Task: estimate the G0W0@ωB97X-D3(BJ)//ωB97X-D3(BJ) result for gaseous Se(NMe2) (name: (dimethylamido)selenium) (remark: not checked against measurements).
Answer: binding energy of occupied level 1 counted down from the HOMO, degenerate levels counted once 7.9 eV, binding energy of occupied level 2 counted down from the HOMO, degenerate levels counted once 8.3 eV, binding energy of occupied level 3 counted down from the HOMO, degenerate levels counted once 8.6 eV, binding energy of occupied level 4 counted down from the HOMO, degenerate levels counted once 9.8 eV, binding energy of occupied level 5 counted down from the HOMO, degenerate levels counted once 11.2 eV and binding energy of occupied level 6 counted down from the HOMO, degenerate levels counted once 12.9 eV

Q: What does G0W0@ωB97X-D3(BJ)//ωB97X-D3(BJ) give for gaseous Hf(NMe2)3(OAc) (name: (acetato)tris(dimethylamido)hafnium) (remark: not checked against measurements)?
A: The binding energy of occupied level 1 counted down from the HOMO, degenerate levels counted once is 7.8 eV, the binding energy of occupied level 2 counted down from the HOMO, degenerate levels counted once is 8.3 eV, the binding energy of occupied level 3 counted down from the HOMO, degenerate levels counted once is 10.8 eV, the binding energy of occupied level 4 counted down from the HOMO, degenerate levels counted once is 11.1 eV, the binding energy of occupied level 5 counted down from the HOMO, degenerate levels counted once is 11.4 eV and the binding energy of occupied level 6 counted down from the HOMO, degenerate levels counted once is 11.4 eV.

Task: estimate the G0W0@ωB97X-D3(BJ)//ωB97X-D3(BJ) result for gaseous InH(OiPr) (name: hydrido(isopropoxo)indium) (remark: not checked against measurements).
Answer: binding energy of occupied level 1 counted down from the HOMO, degenerate levels counted once 7.8 eV, binding energy of occupied level 2 counted down from the HOMO, degenerate levels counted once 9.7 eV, binding energy of occupied level 3 counted down from the HOMO, degenerate levels counted once 9.7 eV, binding energy of occupied level 4 counted down from the HOMO, degenerate levels counted once 10.4 eV, binding energy of occupied level 5 counted down from the HOMO, degenerate levels counted once 11.6 eV and binding energy of occupied level 6 counted down from the HOMO, degenerate levels counted once 12.2 eV

Q: What does G0W0@ωB97X-D3(BJ)//ωB97X-D3(BJ) give for gaseous GaMe(OiPr) (name: isopropoxo(methyl)gallium) (remark: not checked against measurements)?
A: The binding energy of occupied level 1 counted down from the HOMO, degenerate levels counted once is 7.5 eV, the binding energy of occupied level 2 counted down from the HOMO, degenerate levels counted once is 10.0 eV, the binding energy of occupied level 3 counted down from the HOMO, degenerate levels counted once is 10.0 eV, the binding energy of occupied level 4 counted down from the HOMO, degenerate levels counted once is 10.6 eV, the binding energy of occupied level 5 counted down from the HOMO, degenerate levels counted once is 11.3 eV and the binding energy of occupied level 6 counted down from the HOMO, degenerate levels counted once is 12.0 eV.

Q: What does G0W0@ωB97X-D3(BJ)//ωB97X-D3(BJ) give for gaseous SiF3(O2CH) (name: trifluoro(formato)silane)?
A: The binding energy of occupied level 1 counted down from the HOMO, degenerate levels counted once is 12.3 eV, the binding energy of occupied level 2 counted down from the HOMO, degenerate levels counted once is 13.5 eV, the binding energy of occupied level 3 counted down from the HOMO, degenerate levels counted once is 14.7 eV, the binding energy of occupied level 4 counted down from the HOMO, degenerate levels counted once is 16.2 eV, the binding energy of occupied level 5 counted down from the HOMO, degenerate levels counted once is 16.5 eV and the binding energy of occupied level 6 counted down from the HOMO, degenerate levels counted once is 17.3 eV.

Task: estimate the G0W0@ωB97X-D3(BJ)//ωB97X-D3(BJ) result for gaseous PH2(OiPr) (name: isopropoxyphosphine).
Answer: binding energy of occupied level 1 counted down from the HOMO, degenerate levels counted once 9.9 eV, binding energy of occupied level 2 counted down from the HOMO, degenerate levels counted once 10.8 eV, binding energy of occupied level 3 counted down from the HOMO, degenerate levels counted once 11.8 eV, binding energy of occupied level 4 counted down from the HOMO, degenerate levels counted once 12.9 eV, binding energy of occupied level 5 counted down from the HOMO, degenerate levels counted once 13.4 eV and binding energy of occupied level 6 counted down from the HOMO, degenerate levels counted once 14.1 eV

Task: estimate the G0W0@ωB97X-D3(BJ)//ωB97X-D3(BJ) result for gaseous HfF (name: hafnium monofluoride) (remark: not checked against measurements).
Answer: binding energy of occupied level 1 counted down from the HOMO, degenerate levels counted once 6.9 eV, binding energy of occupied level 2 counted down from the HOMO, degenerate levels counted once 7.2 eV, binding energy of occupied level 3 counted down from the HOMO, degenerate levels counted once 7.8 eV, binding energy of occupied level 4 counted down from the HOMO, degenerate levels counted once 15.1 eV, binding energy of occupied level 5 counted down from the HOMO, degenerate levels counted once 15.7 eV and binding energy of occupied level 6 counted down from the HOMO, degenerate levels counted once 35.4 eV

Task: estimate the G0W0@ωB97X-D3(BJ)//ωB97X-D3(BJ) result for gaseous RuH2F (name: fluorodihydridoruthenium) (remark: not checked against measurements; a species has a lower, rearranged form).
Answer: binding energy of occupied level 1 counted down from the HOMO, degenerate levels counted once 9.3 eV, binding energy of occupied level 2 counted down from the HOMO, degenerate levels counted once 9.6 eV, binding energy of occupied level 3 counted down from the HOMO, degenerate levels counted once 9.8 eV, binding energy of occupied level 4 counted down from the HOMO, degenerate levels counted once 10.1 eV, binding energy of occupied level 5 counted down from the HOMO, degenerate levels counted once 10.2 eV and binding energy of occupied level 6 counted down from the HOMO, degenerate levels counted once 12.1 eV

Task: estimate the G0W0@ωB97X-D3(BJ)//ωB97X-D3(BJ) result for gaseous Se(SMe)2 (name: bis(methanethiolato)selenium).
Answer: binding energy of occupied level 1 counted down from the HOMO, degenerate levels counted once 8.7 eV, binding energy of occupied level 2 counted down from the HOMO, degenerate levels counted once 9.3 eV, binding energy of occupied level 3 counted down from the HOMO, degenerate levels counted once 11.7 eV, binding energy of occupied level 4 counted down from the HOMO, degenerate levels counted once 12.7 eV, binding energy of occupied level 5 counted down from the HOMO, degenerate levels counted once 13.8 eV and binding energy of occupied level 6 counted down from the HOMO, degenerate levels counted once 15.1 eV

Q: What does G0W0@ωB97X-D3(BJ)//ωB97X-D3(BJ) give for gaseous W(O)H (name: hydridooxotungsten) (remark: not checked against measurements)?
A: The binding energy of occupied level 1 counted down from the HOMO, degenerate levels counted once is 8.2 eV, the binding energy of occupied level 2 counted down from the HOMO, degenerate levels counted once is 9.3 eV, the binding energy of occupied level 3 counted down from the HOMO, degenerate levels counted once is 9.5 eV, the binding energy of occupied level 4 counted down from the HOMO, degenerate levels counted once is 11.3 eV, the binding energy of occupied level 5 counted down from the HOMO, degenerate levels counted once is 11.9 eV and the binding energy of occupied level 6 counted down from the HOMO, degenerate levels counted once is 13.1 eV.

Q: What does G0W0@ωB97X-D3(BJ)//ωB97X-D3(BJ) give for gaseous SiF(OH) (name: fluoro(hydroxo)silicon)?
A: The binding energy of occupied level 1 counted down from the HOMO, degenerate levels counted once is 10.5 eV, the binding energy of occupied level 2 counted down from the HOMO, degenerate levels counted once is 13.4 eV, the binding energy of occupied level 3 counted down from the HOMO, degenerate levels counted once is 13.9 eV, the binding energy of occupied level 4 counted down from the HOMO, degenerate levels counted once is 16.0 eV, the binding energy of occupied level 5 counted down from the HOMO, degenerate levels counted once is 17.9 eV and the binding energy of occupied level 6 counted down from the HOMO, degenerate levels counted once is 19.5 eV.

Task: estimate the G0W0@ωB97X-D3(BJ)//ωB97X-D3(BJ) result for gaseous Se(iPr)2 (name: diisopropylselenium).
Answer: binding energy of occupied level 1 counted down from the HOMO, degenerate levels counted once 8.0 eV, binding energy of occupied level 2 counted down from the HOMO, degenerate levels counted once 10.2 eV, binding energy of occupied level 3 counted down from the HOMO, degenerate levels counted once 10.8 eV, binding energy of occupied level 4 counted down from the HOMO, degenerate levels counted once 12.5 eV, binding energy of occupied level 5 counted down from the HOMO, degenerate levels counted once 12.6 eV and binding energy of occupied level 6 counted down from the HOMO, degenerate levels counted once 13.9 eV

Task: estimate the G0W0@ωB97X-D3(BJ)//ωB97X-D3(BJ) result for gaseous Zr(SH)2 (name: bis(sulfanyl)zirconium) (remark: not checked against measurements; a ground state's spin is unsure).
Answer: binding energy of occupied level 1 counted down from the HOMO, degenerate levels counted once 7.2 eV, binding energy of occupied level 2 counted down from the HOMO, degenerate levels counted once 7.4 eV, binding energy of occupied level 3 counted down from the HOMO, degenerate levels counted once 9.8 eV, binding energy of occupied level 4 counted down from the HOMO, degenerate levels counted once 10.1 eV, binding energy of occupied level 5 counted down from the HOMO, degenerate levels counted once 10.2 eV and binding energy of occupied level 6 counted down from the HOMO, degenerate levels counted once 11.1 eV

Task: estimate the G0W0@ωB97X-D3(BJ)//ωB97X-D3(BJ) result for gaseous PtOBr (name: bromooxoplatinum) (remark: not checked against measurements; a ground state's spin is unsure; spin-contaminated).
Answer: binding energy of occupied level 1 counted down from the HOMO, degenerate levels counted once 10.2 eV, binding energy of occupied level 2 counted down from the HOMO, degenerate levels counted once 10.2 eV, binding energy of occupied level 3 counted down from the HOMO, degenerate levels counted once 10.6 eV, binding energy of occupied level 4 counted down from the HOMO, degenerate levels counted once 10.8 eV, binding energy of occupied level 5 counted down from the HOMO, degenerate levels counted once 11.1 eV and binding energy of occupied level 6 counted down from the HOMO, degenerate levels counted once 11.2 eV

Task: estimate the G0W0@ωB97X-D3(BJ)//ωB97X-D3(BJ) result for gaseous NiCl (name: nickel monochloride) (remark: not checked against measurements; an electronic state is unsure).
Answer: binding energy of occupied level 1 counted down from the HOMO, degenerate levels counted once 9.0 eV, binding energy of occupied level 2 counted down from the HOMO, degenerate levels counted once 9.2 eV, binding energy of occupied level 3 counted down from the HOMO, degenerate levels counted once 9.3 eV, binding energy of occupied level 4 counted down from the HOMO, degenerate levels counted once 9.7 eV, binding energy of occupied level 5 counted down from the HOMO, degenerate levels counted once 9.9 eV and binding energy of occupied level 6 counted down from the HOMO, degenerate levels counted once 10.4 eV

Task: estimate the G0W0@ωB97X-D3(BJ)//ωB97X-D3(BJ) result for gaseous SnH(NH2)2 (name: diamidohydridotin) (remark: not checked against measurements).
Answer: binding energy of occupied level 1 counted down from the HOMO, degenerate levels counted once 7.7 eV, binding energy of occupied level 2 counted down from the HOMO, degenerate levels counted once 9.3 eV, binding energy of occupied level 3 counted down from the HOMO, degenerate levels counted once 10.0 eV, binding energy of occupied level 4 counted down from the HOMO, degenerate levels counted once 10.1 eV, binding energy of occupied level 5 counted down from the HOMO, degenerate levels counted once 10.9 eV and binding energy of occupied level 6 counted down from the HOMO, degenerate levels counted once 11.7 eV

Q: What does G0W0@ωB97X-D3(BJ)//ωB97X-D3(BJ) give for gaseous HfCl4(PH3) (name: tetrachloro(phosphine)hafnium) (remark: not checked against measurements)?
A: The binding energy of occupied level 1 counted down from the HOMO, degenerate levels counted once is 10.8 eV, the binding energy of occupied level 2 counted down from the HOMO, degenerate levels counted once is 11.4 eV, the binding energy of occupied level 3 counted down from the HOMO, degenerate levels counted once is 11.8 eV, the binding energy of occupied level 4 counted down from the HOMO, degenerate levels counted once is 12.4 eV, the binding energy of occupied level 5 counted down from the HOMO, degenerate levels counted once is 12.6 eV and the binding energy of occupied level 6 counted down from the HOMO, degenerate levels counted once is 12.7 eV.

Task: estimate the G0W0@ωB97X-D3(BJ)//ωB97X-D3(BJ) result for gaseous HfCp(NMe2)3 (name: (cyclopentadienyl)tris(dimethylamido)hafnium) (remark: not checked against measurements).
Answer: binding energy of occupied level 1 counted down from the HOMO, degenerate levels counted once 7.4 eV, binding energy of occupied level 2 counted down from the HOMO, degenerate levels counted once 7.9 eV, binding energy of occupied level 3 counted down from the HOMO, degenerate levels counted once 8.2 eV, binding energy of occupied level 4 counted down from the HOMO, degenerate levels counted once 9.0 eV, binding energy of occupied level 5 counted down from the HOMO, degenerate levels counted once 10.8 eV and binding energy of occupied level 6 counted down from the HOMO, degenerate levels counted once 11.0 eV

Q: What does G0W0@ωB97X-D3(BJ)//ωB97X-D3(BJ) give for gaseous FeCl(CO)2 (name: dicarbonylchloroiron) (remark: not checked against measurements; a ground state's spin is unsure)?
A: The binding energy of occupied level 1 counted down from the HOMO, degenerate levels counted once is 7.9 eV, the binding energy of occupied level 2 counted down from the HOMO, degenerate levels counted once is 8.3 eV, the binding energy of occupied level 3 counted down from the HOMO, degenerate levels counted once is 9.3 eV, the binding energy of occupied level 4 counted down from the HOMO, degenerate levels counted once is 9.7 eV, the binding energy of occupied level 5 counted down from the HOMO, degenerate levels counted once is 10.2 eV and the binding energy of occupied level 6 counted down from the HOMO, degenerate levels counted once is 10.5 eV.

Q: What does G0W0@ωB97X-D3(BJ)//ωB97X-D3(BJ) give for gaseous Hf(NH2)(NMe2) (name: amido(dimethylamido)hafnium) (remark: not checked against measurements)?
A: The binding energy of occupied level 1 counted down from the HOMO, degenerate levels counted once is 6.1 eV, the binding energy of occupied level 2 counted down from the HOMO, degenerate levels counted once is 8.7 eV, the binding energy of occupied level 3 counted down from the HOMO, degenerate levels counted once is 9.9 eV, the binding energy of occupied level 4 counted down from the HOMO, degenerate levels counted once is 11.4 eV, the binding energy of occupied level 5 counted down from the HOMO, degenerate levels counted once is 13.2 eV and the binding energy of occupied level 6 counted down from the HOMO, degenerate levels counted once is 14.0 eV.

Task: estimate the G0W0@ωB97X-D3(BJ)//ωB97X-D3(BJ) result for gaseous GeF2Br2 (name: dibromodifluorogermane).
Answer: binding energy of occupied level 1 counted down from the HOMO, degenerate levels counted once 11.8 eV, binding energy of occupied level 2 counted down from the HOMO, degenerate levels counted once 12.2 eV, binding energy of occupied level 3 counted down from the HOMO, degenerate levels counted once 12.4 eV, binding energy of occupied level 4 counted down from the HOMO, degenerate levels counted once 13.4 eV, binding energy of occupied level 5 counted down from the HOMO, degenerate levels counted once 14.9 eV and binding energy of occupied level 6 counted down from the HOMO, degenerate levels counted once 15.4 eV

Q: What does G0W0@ωB97X-D3(BJ)//ωB97X-D3(BJ) give for gaseous ZrF4(PMe3) (name: tetrafluoro(trimethylphosphine)zirconium) (remark: not checked against measurements)?
A: The binding energy of occupied level 1 counted down from the HOMO, degenerate levels counted once is 10.1 eV, the binding energy of occupied level 2 counted down from the HOMO, degenerate levels counted once is 12.8 eV, the binding energy of occupied level 3 counted down from the HOMO, degenerate levels counted once is 13.8 eV, the binding energy of occupied level 4 counted down from the HOMO, degenerate levels counted once is 14.2 eV, the binding energy of occupied level 5 counted down from the HOMO, degenerate levels counted once is 14.6 eV and the binding energy of occupied level 6 counted down from the HOMO, degenerate levels counted once is 14.7 eV.

Q: What does G0W0@ωB97X-D3(BJ)//ωB97X-D3(BJ) give for gaseous Mo(CO)3(PMe3) (name: tricarbonyl(trimethylphosphine)molybdenum) (remark: not checked against measurements)?
A: The binding energy of occupied level 1 counted down from the HOMO, degenerate levels counted once is 7.3 eV, the binding energy of occupied level 2 counted down from the HOMO, degenerate levels counted once is 7.4 eV, the binding energy of occupied level 3 counted down from the HOMO, degenerate levels counted once is 10.0 eV, the binding energy of occupied level 4 counted down from the HOMO, degenerate levels counted once is 12.4 eV, the binding energy of occupied level 5 counted down from the HOMO, degenerate levels counted once is 13.5 eV and the binding energy of occupied level 6 counted down from the HOMO, degenerate levels counted once is 14.0 eV.

Q: What does G0W0@ωB97X-D3(BJ)//ωB97X-D3(BJ) give for gaseous SiClBr2I (name: dibromochloroiodosilane)?
A: The binding energy of occupied level 1 counted down from the HOMO, degenerate levels counted once is 10.3 eV, the binding energy of occupied level 2 counted down from the HOMO, degenerate levels counted once is 11.1 eV, the binding energy of occupied level 3 counted down from the HOMO, degenerate levels counted once is 11.4 eV, the binding energy of occupied level 4 counted down from the HOMO, degenerate levels counted once is 11.7 eV, the binding energy of occupied level 5 counted down from the HOMO, degenerate levels counted once is 12.5 eV and the binding energy of occupied level 6 counted down from the HOMO, degenerate levels counted once is 13.9 eV.